Simulation summary

Task: estimate the DFT-r2SCAN result for cubic Ti2MoRu (space group Fm-3m).
Answer: net magnetic moment μ 0.00 Bohr magnetons per atom

Task: estimate the DFT-r2SCAN result for cubic PaTl3 (space group Pm-3m).
Answer: net magnetic moment μ 0.00 Bohr magnetons per atom